Calculated properties

PET-MAD-S 1.6 (machine-learned potential) run on Ti3WSi4 (space group Pmm2, No. 25) finished: bulk modulus = 144 GPa
PET-OMat-S (machine-learned potential) run on Ba2RuTaO6 (space group P4/mmm) finished: bulk modulus = 158 GPa
PET-OMAD-S (machine-learned potential) run on ordered ZnS0.5Se0.5 (space group R3m, No. 160) finished: bulk modulus = 69 GPa
PET-OMat-S (machine-learned potential) run on TaCu (space group Pm-3m), started as P4/mmm finished: bulk modulus = 185 GPa
r2SCAN+rVV10 run on MnAg (space group Pm-3m) (remark: not the ground state) finished: bulk modulus = 103 GPa
PET-OMAD-S (machine-learned potential) run on SnZnSe2 (space group I4/mcm) (remark: doubtful) finished: bulk modulus = 64 GPa
MACE-MPA-0 (machine-learned potential) run on Hf2GeSiO8 (space group Cmmm) finished: bulk modulus = 212 GPa
DFT (LDA) run on Cs2PbSnI6 (space group Pmc21) finished: bulk modulus = 18 GPa
PET-MAD-S 1.6 (machine-learned potential) run on TiVMoSi6 (space group P2) finished: bulk modulus = 170 GPa
MACE-MPA-0 (machine-learned potential) run on ordered In0.5Ga0.375Sc0.125N (space group Pm, No. 6) finished: bulk modulus = 120 GPa
SevenNet-0 (machine-learned potential) run on NbHf2CN2 (space group P-3m1, No. 164) finished: bulk modulus = 304 GPa
DFT-PBEsol run on ordered Sr0.5Ca0.5Te (space group P4/mmm, No. 123) finished: bulk modulus = 38 GPa